DFT results

formula; case; functional; remark; result
a-InGaZnO (In:Ga:Zn = 4:1:1); "In atom (neighbours O at 2.11, 2.11, 2.12, 2.14 and 2.22 Å; nearest metal In at 3.25 Å; 2.69 Å from the defect) at interstitial H (charge 0; as H on metal; nearest metals Zn at 1.7 Å, In at 2.5 Å, In at 2.7 Å, Zn at 2.9 Å and In at 3.1 Å)"; HSE06 on r2SCAN geometries; "a learned potential made the glass; the structure isn't a minimum in HSE06; this form is never the stable one in HSE06"; "net s spin on the atom (in its PAW sphere) -0.003 electrons; net p spin on the atom (in its PAW sphere) -0.003 electrons; net d spin on the atom (in its PAW sphere) -0.001 electrons"
a-InGaZnO (In:Ga:Zn = 3:1:2); "H atom (neighbours Zn at 1.69 Å (which has 3 O), Zn at 1.96 Å (4 O); nearest O at 2.34 and 2.52 Å) with the most spin in its sphere at an O vacancy holding two H (charge +1; as two H on metals; the missing O was bonded to 2 In, 1 Ga and 1 Zn; nearest metals In at 2.1 Å, In at 2.1 Å, Ga at 2.3 Å, Zn at 2.8 Å and Ga at 3.3 Å)"; LAK on r2SCAN geometries; "a learned potential made the glass; this form is never the stable one in HSE06"; net s spin on the atom (in its PAW sphere) 0.210 electrons